Computed values

* Sn2SiGe3 (P3m1), In_Sn (next to 4 Sn), 1 in 12: HSE03 calculated gap between the highest occupied and lowest unoccupied levels 0.000 eV
* ZnBi2Te4 (R-3m), sheet, 2 layers: PW91 electron affinity 4.5 eV
* (11-20)-oriented ordered Ga0.5Al0.5As surface (P3m1), 4.0 Å film: r2SCAN+D4 ionization potential (IP) 5.9 eV
* (11-20)-oriented ordered Ge0.5SiSn0.5C surface (P3m1), 5.2 Å film: DFT-PBE electron affinity 4.3 eV
* Nb-V-Sn compound Nb2VSn (Ama2): PET-OMat-S (machine-learned potential) ΔEf -0.1 eV per atom
* lithium calcium magnesium silicide Li4CaMgSi2 (R3m), Ca_Li[0] (next to 3 Li and 3 Si), 32-atom cell, from the pure elements: SevenNet-0 (machine-learned potential) defect formation energy 0.1 eV
* ordered TlBr0.25Cl0.75 (Pm-3m): DFT-PBEsol ΔEf -0.9 eV per atom
* Na2MnCl4 (Pbam), (010) surface, 17.6 Å film: revPBE (remark: doubtful: it includes the strain energy of another functional's geometry) surface energy σ 0.2 J/m2
* titanium niobium nitride Ti2NbN3 (I4/mmm), V_N[0] (next to 4 Nb and 2 Ti), 30-atom cell: DFT-r2SCAN average DOS within approximately ±0.4 eV of the Fermi level 0.417 states/eV per atom
* (110)-oriented alpha-Sn surface (Fd-3m), 4.6 Å film, hydrogen-capped: DFT-PBEsol slab thickness between the outermost non-H nuclei 2.219 Å, shortest distance between non-H atoms 2.789 Å
* nickel silicide NiSi (Pmmn), (010) facet, 8.2 Å film: DFT-r2SCAN (remark: doubtful: it includes the strain energy of another functional's geometry) surface energy σ 1.8 J/m2
* titanium sulfide TiS (P-6m2): DFT-PBE average DOS within approximately ±0.4 eV of the Fermi level 0.347 states/eV per atom